Computed values

The band of the N-H stretch of hydrogen-bonded NH bonded to two Si (one mode per cell) at the reacting site after the step N-H* + HfBr4 → N-HfBr3* + HBr on (0001) face of beta-Si3N4 carrying 6.0 NH2 sites and 6.0 NH sites per nm² (A_cell = 1.5 nm²) was studied in r²SCAN+rVV10 (remark: such values missed their lab check in r2SCAN+rVV10; the product may have lower forms), where its harmonic wavenumber equals 3105 cm-1 and its harmonic wavenumber with D in place of H equals 2272 cm-1. Within rev-vdW-DF2, the band of the Si-O stretch of OH bonded to Si (mixed with the bend of OH bonded to Si; motion of the slab's own bonds; the higher in wavenumber of 2 such; one mode per cell) at the reacting site before the step O-H* + SiMe3(OEt) → O-SiMe2(OEt)* + CH4 on amorphous SiO2 with 4.1 OH/nm² (A_cell = 1.5 nm²) (remark: one small patch, and a learned potential made the glass) is found to have a mean length of the stretching bonds of 1.607 Å. One NH3 molecule in GeO2 in non-crystalline form was studied in r²SCAN on r²SCAN+rVV10 geometries (remark: not checked against measurements; a learned potential made the glass), where its solution energy at the lowest site (from the free gas, negative if bound, median over 5 cells) equals -1.14 eV. A surface O atom (bonded to Zn, and to C of the adsorbate; accepting an H bond from O; 0.6 Å above the adsorbate-free surface's top heavy atom) beside intact adsorbed CO2 on hydroxylated w-ZnO(0001) with a bridging OH coverage of 5.6 nm⁻² (surface coverage 0.92 nm⁻²) was studied in HSE06 ΔSCF on r²SCAN+rVV10 geometries (remark: the slab has an unscreened polarization field; the slab's own field lowers the top's lines by roughly 0.2 eV against the substrate's; a bond of the surface opens), where its core-level O 1s binding energy (from the vacuum level of the adsorbate-free surface, calibrated to one measured line) equals 534.58 eV and its core-level O 1s binding-energy shift (relative to the substrate's own line) equals 1.46 eV. Within r²SCAN+rVV10, the antipolar Pbca phase of ZrO2 with Ga substituted on 12.5% of the cation sites and 3.12% of the O sites vacant for charge compensation (epitaxially strained to the (111) plane of the polar phase at 0% biaxial strain, in its own lowest-energy orientation, single Zr28Ga4O62 SQS) is found to have an effective coordination number of Ga of 5.6, a mean bond length of Ga of 2.018 Å, an effective coordination number of Zr of 6.6, a mean bond length of Zr of 2.142 Å, an effective coordination number of O of 3.3 and a mean bond length of O of 2.125 Å. nitrogen interstitial close to the amorphous Al2O3/amorphous InGaZnO4 interface (1.1 Å into the amorphous InGaZnO4 from interface 1, bonded to 1 Ga + 2 O at charge +3, bonded to 1 Al + 1 Ga + 1 O + 1 Zn at charge -1) was studied in TASK (remark: one site in one model; a metastable level in HSE06; the glass itself may hold the carrier; not converged with the cell's size; the same calculation in HSE06 missed its lab check), where its transition level above valence band of amorphous InGaZnO4 (+3/+2) equals 0.62 eV. Within r²SCAN, an O atom (bonded to 2 In and 2 Zn; 2.91 Å from the defect) at an O vacancy with one H 4.4 Å away (charge -1; as H on metal; the missing O was bonded to 3 In; the metals nearest to the vacant site are In at 1.5 Å, In at 2.2 Å, Ga at 2.5 Å, In at 2.7 Å and In at 3.5 Å) in amorphous phase of In-Ga-Zn-O with 3:1:2 cation stoichiometry (remark: such values missed their lab check; a learned potential made the glass; it may ionize in a larger cell; metals trap two of the electrons, and in HSE06 such forms are almost never as stable as charge +1; includes a lasting rearrangement of the glass) is found to have a quadrupole coupling C_Q of ¹⁷O of -2.11 MHz and a field-gradient asymmetry η of 0.12. The recoil ejection of SiI from the surface of (2×1)-reconstructed Si(100) surface with one H per dimer atom, of which 3.4 per nm² are then replaced with I (kick along the outward normal to the group SiI as a whole, which has 3 Si-Si bonds to the surface and whose Si lies 2.27 Å below the highest atom, 1.18 nm² cell at 0 K, one trajectory after a recoil of 31.27 eV, the departing fragment being the kicked atoms with any ligands that hung on them, less any that have broken away) was studied in r²SCAN molecular dynamics, where its kinetic energy of the departing fragment along the normal (at 62.62 fs) equals 21.84 eV, its kinetic energy of the departing fragment along the normal (at 72.15 fs) equals 21.12 eV and its kinetic energy of the departing fragment along the normal (at 140.83 fs) equals 0.59 eV. An O atom (bonded to 2 Ga and 2 Zn at 1.96 to 2.07 Å) in amorphous Ga-Zn-O with Ga:Zn = 5:1 (sample 4, generated by quenching, no defect introduced) was studied in r²SCAN (remark: such values missed their lab check; a learned potential made the glass; the sign means little, as η is near 1), where its quadrupole coupling C_Q of ¹⁷O equals -1.92 MHz and its field-gradient asymmetry η equals 0.96. A surface Al atom (bonded to 3 O, and to C of the adsorbate; 0.1 Å below the adsorbate-free surface's top heavy atom) beside reacted ZnEt2 (split into C2H5Zn (on O) and C2H5 (on Al)) on clean amorphous Al2O3 (surface coverage 0.90 nm⁻²) was studied in PBEsol ΔSCF on r²SCAN+rVV10 geometries (remark: its lab check passed, but had no case like this; one small patch, and a learned potential made the glass; other products may be lower), where its core-level Al 2p3/2 binding-energy shift (relative to the substrate's own line) equals -0.83 eV. Pca2₁ Hf0.5Zr0.5O2:N (3.12% anion-site substitution, 1.56% of O sites vacant for charge compensation) ((111) film, +2% biaxial strain, Hf16Zr16O61N2 SQS cell, single domain, axis 1 = long axis, axis 3 ∥ P (fluorite reference)) was studied in r²SCAN (remark: not checked against measurements), where its elastic constant C11 equals 280 GPa, its elastic constant C22 equals 370 GPa, its elastic constant C33 equals 380 GPa, its elastic constant C23 equals 113 GPa, its elastic constant C13 equals 72 GPa and its elastic constant C12 equals 95 GPa. One HF molecule in SiOₓ glass (x = 1.5, simulated as Si44O66) (at one cell's bottleneck, in a ring of 14 Si and 12 O atoms, centred 3.04 Å from the nearest atom of the undisturbed glass, closest contact H to O 2.68 Å, at the transition state) was studied in r²SCAN+rVV10 (remark: the glass is a bond-switching model; a lower path may be missing), where its harmonic wavenumber of the guest with the glass held still (highest mode) equals 4040 cm-1, its harmonic wavenumber of the guest with the glass held still (2nd highest mode) equals 200 cm-1, its harmonic wavenumber of the guest with the glass held still (3rd highest mode) equals 90 cm-1, its harmonic wavenumber of the guest with the glass held still (4th highest mode) equals 80 cm-1 and its harmonic wavenumber of the guest with the glass held still (5th highest mode) equals 70 cm-1. Within harmonic transition-state theory on rev-vdW-DF2, *C2H6 → *C2H5 + *H over Rh(100) (remark: this method missed its lab check on barriers) is found to have a log10 of the forward rate constant in s⁻¹ (200 °C) of 8.5, a log10 of the forward rate constant in s⁻¹ (300 °C) of 9.1, a log10 of the forward rate constant in s⁻¹ (400 °C) of 9.5, a log10 of the backward rate constant in s⁻¹ (300 °C, per site at unit coverages) of 8.1 and a log10 of the reaction probability per collision from the gas (300 °C) of -2.5. the gas-phase protolysis TaH2Cl3 + H2 → TaH3Cl2 + HCl was studied in ωB97X-D3(BJ), where its reaction entropy at 298 K and 1 bar equals 32.0 J/(mol K) and its zero-point contribution to the reaction enthalpy equals 3.6 kJ/mol. interstitial O in non-crystalline Ga2O3 (site hosting a peroxide (O–O) dimer at q = 0, O neighbours Ga at 1.93 and 1.95 Å, partner O neighbours Ga at 1.93 Å) was studied in HISS (remark: a learned potential made the glass; not checked against measurements, and a related check on crystals missed; a single hole may be bound too weakly; one site in one model; includes a lasting rearrangement of the glass), where its effective correlation energy U equals -0.74 eV. Within r²SCAN, the Sn-decorated Σ13(431)/[-111] STGB in bcc-Mo (substitutional solute on the Mo site, 3.95 atoms nm⁻²) is found to have a shortest Sn-Sn distance of 2.73 Å, a shortest Sn-Mo distance of 2.78 Å, a Bader charge of the Sn solute of -0.09 e and an expansion normal to the boundary, relative to the clean one of 0.12 Å.